Calculated properties

hexagonal La2O3 (P-3m1), Cr on La's site, charge 0, spin 3/2, about Cs symmetry, nucleus: La with 7 O at 2.37 to 2.78 Å, 3.9 Å from the atom with the most spin, mean of 2 alike by DFT-HSE06 (remark: hardly checked against measurements for such a metal; the isotropic part lacks core polarization) => isotropic ¹³⁹La hyperfine coupling a -1.34 MHz, axial ¹³⁹La hyperfine coupling b (A∥ = a + 2b) -0.26 MHz